r2SCAN+rVV10 predicts that a-Hf₀.₆₂Si₀.₂₇Zr₀.₁₁O₂ (remark: a learned potential made the glass) has a harmonic heat capacity (100 K) of 0.136 J/(g K), a harmonic heat capacity (150 K) of 0.204 J/(g K), a harmonic heat capacity (200 K) of 0.258 J/(g K), a harmonic heat capacity (250 K) of 0.300 J/(g K), a harmonic heat capacity (300 K) of 0.332 J/(g K) and a harmonic heat capacity (400 K) of 0.376 J/(g K).
r2SCAN+rVV10 gives a-Ge₄₈Se₁₈Te₃₄ (remark: a learned potential made the glass) a harmonic heat capacity (500 K) of 0.266 J/(g K) and a harmonic heat capacity (600 K) of 0.267 J/(g K).
r2SCAN+rVV10 gives a-Zr₀.₃₈Nb₀.₃₃Hf₀.₂₉O₂.₁₆₅ (remark: a learned potential made the glass) a harmonic heat capacity (100 K) of 0.156 J/(g K), a harmonic heat capacity (150 K) of 0.240 J/(g K), a harmonic heat capacity (200 K) of 0.306 J/(g K), a harmonic heat capacity (250 K) of 0.354 J/(g K), a harmonic heat capacity (300 K) of 0.390 J/(g K) and a harmonic heat capacity (400 K) of 0.436 J/(g K).
r2SCAN gives amorphous B₁₂Co₆₇Fe₁₁Y₁₀ alloy (remark: a learned potential made the glass) a harmonic heat capacity (500 K) of 0.428 J/(g K) and a harmonic heat capacity (600 K) of 0.434 J/(g K).
r2SCAN+rVV10 predicts that a-Bi₀.₃₉Al₀.₂₁W₀.₁Te₀.₃O₁.₈ (remark: a learned potential made the glass) has a harmonic heat capacity (100 K) of 0.156 J/(g K), a harmonic heat capacity (150 K) of 0.212 J/(g K), a harmonic heat capacity (200 K) of 0.255 J/(g K), a harmonic heat capacity (250 K) of 0.287 J/(g K), a harmonic heat capacity (300 K) of 0.312 J/(g K) and a harmonic heat capacity (400 K) of 0.344 J/(g K).
r2SCAN+rVV10 predicts that amorphous Zr41Si33Hf26 oxide (remark: a learned potential made the glass) has a harmonic heat capacity (100 K) of 0.165 J/(g K), a harmonic heat capacity (150 K) of 0.253 J/(g K), a harmonic heat capacity (200 K) of 0.323 J/(g K), a harmonic heat capacity (250 K) of 0.378 J/(g K), a harmonic heat capacity (300 K) of 0.420 J/(g K) and a harmonic heat capacity (400 K) of 0.477 J/(g K).
r2SCAN predicts that a-W₀.₆Si₀.₄ (remark: a learned potential made the glass) has a harmonic heat capacity (100 K) of 0.111 J/(g K), a harmonic heat capacity (150 K) of 0.145 J/(g K), a harmonic heat capacity (200 K) of 0.165 J/(g K), a harmonic heat capacity (250 K) of 0.177 J/(g K), a harmonic heat capacity (300 K) of 0.184 J/(g K) and a harmonic heat capacity (400 K) of 0.193 J/(g K).
r2SCAN+rVV10 gives a-La₀.₄₄Ta₀.₃₁Al₀.₂₅O₁.₈₁ (remark: a learned potential made the glass) a harmonic heat capacity (100 K) of 0.155 J/(g K), a harmonic heat capacity (150 K) of 0.224 J/(g K), a harmonic heat capacity (200 K) of 0.277 J/(g K), a harmonic heat capacity (250 K) of 0.317 J/(g K), a harmonic heat capacity (300 K) of 0.347 J/(g K) and a harmonic heat capacity (400 K) of 0.386 J/(g K).